Computed values

Formula	Symmetry	System	Functional	Remark	Result
a shorted capacitor of polar (Pca21) Hf0.5Zr0.5O2 (001) between Si-ended CoSi2(001) electrodes	-	8 cation planes thick, ordered alloy, fluorite-type CoSi2 strained to fit the film, abrupt single-domain model, polarization counted from cubic fluorite, with 1/2 F added for each outermost cation at its top interface, polarized away from the top interface	RPBE on r2SCAN+rVV10 geometries	the same calculation in HSE06 missed its lab check; the electrode is strained by up to 5.1%; an electrode reconstructed	electron barrier (interface that the polarization points away from) 1.37 eV; electron barrier (interface that the polarization points toward) 1.40 eV; hole barrier (interface that the polarization points away from) 2.76 eV; hole barrier (interface that the polarization points toward) 2.73 eV
bare TiN(100)	-	C atom (bonded to 2 H and 2 F) of intact adsorbed CH2F2, coverage 0.86 per nm²	r2SCAN ΔSCF on r2SCAN+rVV10 geometries	not checked against measurements; the hole is probably overscreened in this small cell	core-level C 1s binding-energy shift (relative to C bonded to 2 H and 2 F in gaseous CH2F2, after adding the adsorbate-free surface's work function) -2.68 eV; final-state (screening) part of the C 1s shift (relative to C bonded to 2 H and 2 F in gaseous CH2F2, after adding the adsorbate-free surface's work function) -3.44 eV
amorphous Ga-Zn mixed oxide with a molar Ga-to-Zn ratio of 1:2	-	O atom (neighbours Ga at 1.85 Å (which has 4 O), Ga at 1.91 Å (3 O), Zn at 1.94 Å (4 O); 3.21 Å from the defect) at an O vacancy (charge 0; the missing O was bonded to 3 Ga; nearest metals Ga at 1.4 Å, Ga at 1.7 Å, Ga at 2.4 Å, Zn at 3.4 Å and Zn at 3.7 Å), 1 eV broadening, energy scale calibrated to ZnO's measured peak	r2SCAN with half a core hole	not checked against measurements; a learned potential made the glass; includes a lasting rearrangement of the glass	peak cross-section of the O K-edge absorption (the only peak) 1.20 Mb
amorphous In-Ga mixed oxide with a molar In-to-Ga ratio of 1:2	-	O atom (bonded to 1 In and 2 Ga at 1.83 to 2.09 Å) (the higher in coupling of 2 such), defect-free, quenched sample 5	DFT-r2SCAN	such values missed their lab check; a learned potential made the glass	quadrupole coupling C_Q of ¹⁷O 5.33 MHz; field-gradient asymmetry η 0.51
shorted MIM capacitor with a wurtzite Al₀.₈₆B₀.₁₄N(0001) dielectric and Pt(111) electrodes	-	8 cation planes thick, ordered alloy with zigzag chains of the rarer cation, fcc Pt strained to fit the film, abrupt single-domain model, planes counted from the interface that the polarization points away from	r2SCAN+rVV10	not checked against measurements; an electrode reconstructed	mean cation Bader charge in cation plane 1 2.37 e; mean cation Bader charge in cation plane 2 2.36 e; mean cation Bader charge in cation plane 3 2.36 e; mean cation Bader charge in cation plane 4 2.36 e; mean cation Bader charge in cation plane 5 2.36 e; mean cation Bader charge in cation plane 6 2.36 e
trigonal Ta₂C	P3̄m1	gallium interstitial	PBEsol on r2SCAN geometries	not checked against measurements; it pushes an atom of C off its site	solution energy (against bulk Ga) 4.48 eV
cubic ZnS (F-43m) with Br at 3.12% of the S positions and a dopant density of 8.0 × 10²⁰ /cm³	-	periodic array of neutral dopants, at the undoped r2SCAN lattice, no spin-orbit coupling	HSE06 on r2SCAN geometries	not checked against measurements; the sampled k-points may miss some valleys	Fermi level above the conduction band edge (undoped host with as many electrons in jellium) 1.058 eV
In3AlAs4	P-43m	Se on As's site, an ordered alloy, with the pure elements as reservoirs	rev-vdW-DF2 with HSE06 band edges	not checked against measurements	formation energy with Fermi level in mid gap -0.66 eV; most stable charge with Fermi level in mid gap 1 e
amorphous In-Zn mixed oxide with a molar In-to-Zn ratio of 2:1	-	In atom (bonded to 6 O and 1 H; to 6 O without the defect; 2.06 Å from the defect) at an O vacancy with one H 2.7 Å away (charge -1; as H on metal; the missing O was bonded to 3 In and 1 Zn; the metals nearest to the vacant site are In at 1.5 Å, In at 2.1 Å, Zn at 2.2 Å, In at 2.4 Å and In at 3.7 Å)	LAK on r2SCAN geometries	such values missed their lab check, which had only other elements; a learned potential made the glass; it may ionize in a larger cell; metals trap two of the electrons, and in HSE06 such forms are almost never as stable as charge +1	quadrupole coupling C_Q of ¹¹⁵In -166 MHz
zincblende GaAs	F4̄3m	nitrogen-on-arsenic substitution next to a vacancy on the arsenic sublattice, charge +3, atom: N with 4 Ga at 1.97 to 2.12 Å, part of the defect	DFT-r2SCAN	-	Bader charge of N (ground state) -1.34 e
excess chlorine atom in a-Ru₈₀P₂₀	-	in one cell, at the highest saddle of the easiest endless path, with nearby atoms Ru 2.20, Ru 2.24, Ru 2.24, Ru 2.27, Ru 2.29, Ru 2.74 Å away, without zero-point energy	PBEsol on rescaled r2SCAN geometries	not checked against measurements; for H in metallic glasses such barriers are mostly above the measured ones; a learned potential made the glass	activation energy of permeation (per atom, from Cl2 gas) 3.97 eV
SiHCl₂* dissociation to SiHCl* + Cl* at the (100) surface of rhodium	-	-	r2SCAN+rVV10//rev-vdW-DF2	not checked against measurements	reaction energy (each species adsorbed separately) -1.01 eV